{"compound": "RbKThCl6", "space_group": "P-31c", "method": "HSE06", "computed direct band gap [eV]": 6.74, "computed E_g (with SOC) [eV]": 6.70, "computed smallest direct gap including spin–orbit coupling (SOC) [eV]": 6.70}
{"compound": "chalcopyrite BeSnN2", "method": "HSE06", "computed direct band gap [eV]": 2.45, "computed E_g (with SOC) [eV]": 2.44, "computed smallest direct gap including spin–orbit coupling (SOC) [eV]": 2.44}